DFT results

Calculations on NiCoSi$_2$ [P2$_1$/m] with r2SCAN meta-GGA yield a lattice constant a of 4.711 Å, a lattice constant b of 2.848 Å, a lattice constant c of 6.623 Å, a density of 6.495 g/cm³, a mean distance to the nearest neighbour of 2.328 Å and a β of the conventional cell of 90.03 °.
With r2SCAN meta-GGA, we obtain for Li$_3$Cs$_3$As$_2$ [R-3m] a lattice constant a of 6.537 Å, a lattice constant c of 22.15 Å, a density of 3.461 g/cm³ and a mean distance to the nearest neighbour of 2.956 Å.